DFT results

We ran r2SCAN meta-GGA on LiLa$_{2}$Pt$_{4}$Ge$_{3}$ (lithium lanthanum platinum germanide) (P$\bar{4}$m2, #115) and found that its unscreened Drude plasma energy is 3.75 eV, its lowest bare plasma energy over all polarisations is 2.51 eV, its lowest plasmon energy is 13.16 eV, its plasmonic figure of merit −ε′/ε″ at 633 nm is 0.08, its opaque-surface solar absorptance α$_{sol}$ is 46 % and its T$_{vis}$ of a 10 nm film is 40 %.